Computed values

Mo3Nb2Ta in Pmma; DFT (LDA); density of states within about 0.4 eV of the Fermi level: 0.749 states/eV per atom
CuMgP in P6_3/mmc, Ga_Mg, doped with 25% gallium; r2SCAN+D3(BJ); density of states within about 0.4 eV of the Fermi level: 0.160 states/eV per atom